{"compound": "α-Al2O3", "space_group": "R-3c", "system": "Ca(Al)-F(O), charge -1, spin 1/2, about C1 symmetry, nucleus: O with 4 Al at 1.86 to 1.99 Å, 1.88 Å from the atom with the most spin", "method": "DD-PBE0 on HSE06 geometries", "remark": "this charge is never the stable one", "¹⁷O isotropic hyperfine coupling constant [MHz]": -99.0, "anisotropic ¹⁷O hyperfine coupling constant b (A∥ = a + 2b) [MHz]": -6.22, "oxygen-17 quadrupole coupling constant (QCC) [MHz]": 2.07, "spin-up minus spin-down electron count in the atom's Voronoi cell [electrons]": 0.067}
{"compound": "monoclinic HfO2", "space_group": "P21/c", "system": "Sn on Hf's site next to Y on Hf's site, charge +1, spin 1, about C1 symmetry, nucleus: O with 3 Hf at 2.03 to 2.16 Å, 2.76 Å from the atom with the most spin", "method": "DFT-HSE06", "¹⁷O isotropic hyperfine coupling constant [MHz]": -4.34, "anisotropic ¹⁷O hyperfine coupling constant b (A∥ = a + 2b) [MHz]": -4.88, "oxygen-17 quadrupole coupling constant (QCC) [MHz]": -1.27, "quadrupolar asymmetry parameter ηQ": 0.55, "spin-up minus spin-down electron count in the atom's Voronoi cell [electrons]": 0.055, "integrated s spin density inside the atomic PAW sphere [electrons]": 0.002}